Simulation summary

Formula	Space group	System	Method	Remark	Result
HgCdSTe	P3m1	(11-20) surface, 6.6 Å film	GGA-PBEsol	-	surface formation energy 0.2 J/m²
Zr3Si2GeN8	C2	-	GGA-PBE	doubtful: the cell and its end members may not have kept one structure	formation energy referenced to the C2 phases of Zr3Ge3N8 and Zr3Si3N8 -37.82 meV/atom
Mo2WSi6	C222	(001) facet, 6.6-Å-thick slab	MS2	doubtful: it includes the strain energy of another functional's geometry	surface formation energy 2.3 J/m²
MgF2 (magnesium difluoride)	Pa-3	(001) facet, 5.0-Å-thick slab	PBE0@PBE	-	ionisation energy 10.6 eV